Computed values

We ran SOGGA11 on In3Te4 in R-3m and found that its density of electronic states g(E) within roughly 0.2 eV on either side of the Fermi level is 0.196 states/eV per atom.
We ran DFT (r2SCAN) on Au6ZnGa in Cmmm (+2.25% shear strain between [010] and [100]) and found that its density of electronic states g(E) within roughly 0.2 eV on either side of the Fermi level is 0.274 states/eV per atom, its strain energy per atom is 0.901 meV atom⁻¹ and its shear stress component is 0.751 GPa.
We ran r²SCAN+rVV10 on Ag7In in Fm-3m (remark: doubtful: the k-mesh, or the interpolation on it, may be too coarse) and found that its density of electronic states g(E) within roughly 0.2 eV on either side of the Fermi level is 0.189 states/eV per atom.
When AsCdGe$_2$P$_3$Sn in P1, triclinic is calculated with DFT (r2SCAN), the density of electronic states g(E) within roughly 0.2 eV on either side of the Fermi level is 0.095 states/eV per atom.
We ran hybrid DFT (HSE06) on BMg$_2$Pt$_4$ in Cmmm, orthorhombic (external pressure of 6 GPa) and found that its density of electronic states g(E) within roughly 0.2 eV on either side of the Fermi level is 0.221 states/eV per atom.
We ran DFT (PBEsol) on Nb$_2$NiTa$_3$ in Cmmm, orthorhombic (fixed Ta$_3$V$_2$Ni cell) and found that its density of electronic states g(E) within roughly 0.2 eV on either side of the Fermi level is 0.782 states/eV per atom.
When Mo$_7$V in P4/mmm, tetragonal is calculated with DFT (LDA), the density of electronic states g(E) within roughly 0.2 eV on either side of the Fermi level is 0.565 states/eV per atom.
When Ag$_3$Pt$_2$Y$_3$ in P$\bar{6}$2m, hexagonal is calculated with DFT (r2SCAN), the density of electronic states g(E) within roughly 0.2 eV on either side of the Fermi level is 0.657 states/eV per atom.
We ran optB86b-vdW+SOC on Au$_2$CoNb in P4/mmm, tetragonal and found that its density of electronic states g(E) within roughly 0.2 eV on either side of the Fermi level is 1.391 states/eV per atom, its largest atomic spin magnetic moment is 1.057 μB and its largest single-atom μ$_{orb}$ (magnitude) is 0.006 μB.
When Au$_2$CsO$_4$P in I$\bar{4}$2m, tetragonal is calculated with DFT (LDA), the density of electronic states g(E) within roughly 0.2 eV on either side of the Fermi level is 0.133 states/eV per atom.
When CMo in P6$_3$/mmc, hexagonal is calculated with MS2, the density of electronic states g(E) within roughly 0.2 eV on either side of the Fermi level is 0.338 states/eV per atom, the mean magnitude of the group velocity on the Fermi surface is 3.556 10⁵ m/s and the energy relative to the WC-type phase is 264.6 meV atom⁻¹.
When Ag$_7$Ir in Fm$\bar{3}$m, cubic is calculated with hybrid DFT (HSE06), the density of electronic states g(E) within roughly 0.2 eV on either side of the Fermi level is 0.314 states/eV per atom.